According to r2SCAN meta-GGA, an O atom (bonded to 1 In and 2 Ga; to 2 In and 2 Ga without the defect; 3.35 Å from the defect) at an O vacancy (charge +2; the missing O was bonded to 3 Ga; nearest metals Ga at 1.7 Å, Ga at 2.1 Å, Ga at 2.7 Å, Ga at 2.7 Å and In at 3.3 Å) in melt-quenched amorphous InGaZnO4 (quench rate 3 K/ps) (remark: such values missed their lab check; a learned potential made the glass; includes a lasting rearrangement of the glass) has a ¹⁷O quadrupole coupling C_Q (eQV_zz/h) of 3.45 MHz and a quadrupole asymmetry parameter η of 0.25.